Simulation summary

We ran r2SCAN+rVV10 on polar orthorhombic (Pca21) HfO2 with Si on 6.25% of the cation sites (stress-free, one quasi-random Hf30Si2O64 cell, uniform polarization reversal with oxygen crossing the cation planes, through Pbcm) and found that its mean anion displacement between the two polarization states, relative to the cations is 0.813 Å and its effective charge per anion over the polarisation reversal path is -2.05 e.